* GaPS₂Se₂(0 1 2) (No. 16): r²SCAN surface formation energy 0.2 J/m²
* MnCoGa (P-3m1), (01-12) surface: r²SCAN surface formation energy 1.6 J/m²
* inverse perovskite Ca₃OSn(1 0 0): r²SCAN (remark: may be polar) surface formation energy 1.1 J/m²
* Hf4CuSi4 (C2/m), (100) surface: r²SCAN surface formation energy 2.1 J/m²
* Ge₂InLiO₆(2 1 0) (No. 61): r2SCAN+rVV10 surface formation energy 1.1 J/m²
* Ca2RhAl3 (P63/mmc), (11-20) surface: r²SCAN surface formation energy 1.1 J/m²
* AlCdCuS₃(3 1 0) (No. 20): r²SCAN surface formation energy 0.6 J/m²
* Cu2CdSiSeS3 (Pmn21), (120) surface: r²SCAN surface formation energy 0.3 J/m²
* N₃Na₃W(1 1 1̄) (No. 9): r²SCAN surface formation energy 0.8 J/m²
* HfMoN2 (Pnma), (101) surface: r²SCAN surface formation energy 2.0 J/m²
* LaMgO₆SrTa(1 1 1) (No. 4): r²SCAN surface formation energy 1.4 J/m²
* GdCuAl3 (I4mm), (100) surface: r²SCAN surface formation energy 1.5 J/m²